Calculations on CsGe2SiP3 (Pnma, no. 62) with r2SCAN+rVV10 yield an atomic volume of 24.8 A^3/atom.
Calculations on the (001) facet of K2Zn3Se4 (Ibam, no. 72) with r²SCAN yield an ionisation energy of 3.12 eV.
Calculations on ZnBe2Te3 (Cc, no. 9) with r2SCAN+rVV10 yield an atomic volume of 24.2 A^3/atom.
Calculations on HgZn2Be2S5 (C2) with HSE06 yield a calculated energy band gap of 3.36 eV.
With r²SCAN, we obtain for Mn5Al2B2 (Cmce, no. 64) a calculated energy band gap of 0.00 eV.
Calculations on LiIn2Al2As3Se2 (I-4m2, no. 119) with r2SCAN+rVV10 yield a modulus of elasticity in shear of 26 GPa and an elastic modulus (E) of 67 GPa.
With r²SCAN, we obtain for NaNb4C3As2 (R-3m, no. 166) an incompressibility of 145 GPa.
Calculations on MoFeGe (F-43m) with the study of doping limits (r2SCAN, against HSE06's band edges) yield a lowest Fermi level attainable by p-type doping, referenced to the VBM of 0.33 eV and a CBM energy minus n-type Fermi-level pinning energy of -0.62 eV.